At the r2SCAN meta-GGA level, HfSi3O8 (Fmm2, #42) shows an atomic volume of 20.2 Å³/atom.